Simulation summary

SiBr2I2 adsorbed on the Si-terminated Mo5Si3(110) surface; rev-vdW-DF2 (remark: this method missed its lab check on binding energies); ΔG_ads (harmonic approximation, 200 °C, 10 Pa): -1.08 eV; ΔG_ads (harmonic approximation, 300 °C, 10 Pa): -0.80 eV; ΔG_ads (harmonic approximation, 400 °C, 10 Pa): -0.52 eV
Co(Me-amd)2 adsorbed on Co/Si-terminated CoSi2(110), Me-amd: N,N'-dimethylacetamidinate; optB88-vdW//rev-vdW-DF2 (remark: the same calculation in rev-vdW-DF2 missed its lab check on binding energies); ΔG_ads (harmonic approximation, 200 °C, 10 Pa): -1.44 eV; ΔG_ads (harmonic approximation, 300 °C, 10 Pa): -1.02 eV; ΔG_ads (harmonic approximation, 400 °C, 10 Pa): -0.60 eV
Al(C2H5)2Cl adsorbate on the aluminum-terminated (001) face of θ-CuAl2; rev-vdW-DF2 (remark: this method missed its lab check on binding energies); ΔG_ads (harmonic approximation, 200 °C, 10 Pa): -0.19 eV; ΔG_ads (harmonic approximation, 300 °C, 10 Pa): 0.07 eV; ΔG_ads (harmonic approximation, 400 °C, 10 Pa): 0.33 eV
CO2 adsorbed on Rh(100); rev-vdW-DF2 (remark: this method missed its lab check on binding energies); ΔG_ads (harmonic approximation, 200 °C, 10 Pa): 0.73 eV; ΔG_ads (harmonic approximation, 300 °C, 10 Pa): 0.97 eV; ΔG_ads (harmonic approximation, 400 °C, 10 Pa): 1.22 eV
CH3I/ScSi(010) (Sc/Si-terminated, axis convention c < a < b); r2SCAN+rVV10//rev-vdW-DF2 (remark: the same calculation in rev-vdW-DF2 missed its lab check on binding energies); ΔG_ads (harmonic approximation, 200 °C, 10 Pa): 0.15 eV; ΔG_ads (harmonic approximation, 300 °C, 10 Pa): 0.37 eV; ΔG_ads (harmonic approximation, 400 °C, 10 Pa): 0.58 eV
CH3CH(CH3)NH2 adsorbed on the Al-terminated Ni2Al3(10-11) surface; rev-vdW-DF2 (remark: this method missed its lab check on binding energies); ΔG_ads (harmonic approximation, 200 °C, 10 Pa): -0.06 eV; ΔG_ads (harmonic approximation, 300 °C, 10 Pa): 0.20 eV; ΔG_ads (harmonic approximation, 400 °C, 10 Pa): 0.45 eV
adsorbed CH3CCH on the Al/Cu-terminated (001) facet of the η2 phase of CuAl (lattice parameters a > c > b); RPBE//rev-vdW-DF2 (remark: the same calculation in rev-vdW-DF2 missed its lab check on binding energies); ΔG_ads (harmonic approximation, 200 °C, 10 Pa): -0.07 eV; ΔG_ads (harmonic approximation, 300 °C, 10 Pa): 0.19 eV; ΔG_ads (harmonic approximation, 400 °C, 10 Pa): 0.44 eV
CH3CHO adsorbed on the Ir (100) facet; rev-vdW-DF2 (remark: this method missed its lab check on binding energies; some starts fell apart, so it may be short-lived); ΔG_ads (harmonic approximation, 200 °C, 10 Pa): 0.16 eV; ΔG_ads (harmonic approximation, 300 °C, 10 Pa): 0.42 eV; ΔG_ads (harmonic approximation, 400 °C, 10 Pa): 0.69 eV
SiCl4 adsorbed on the Ni (111) facet; r2SCAN+rVV10//rev-vdW-DF2 (remark: the same calculation in rev-vdW-DF2 missed its lab check on binding energies); ΔG_ads (harmonic approximation, 200 °C, 10 Pa): 0.60 eV; ΔG_ads (harmonic approximation, 300 °C, 10 Pa): 0.83 eV; ΔG_ads (harmonic approximation, 400 °C, 10 Pa): 1.06 eV
CH3CH(CH3)OH adsorbed on Si/Ti-terminated Ti5Si3(0001); rev-vdW-DF2 (remark: this method missed its lab check on binding energies; the program warned about an electronic state); ΔG_ads (harmonic approximation, 200 °C, 10 Pa): 0.03 eV; ΔG_ads (harmonic approximation, 300 °C, 10 Pa): 0.28 eV; ΔG_ads (harmonic approximation, 400 °C, 10 Pa): 0.52 eV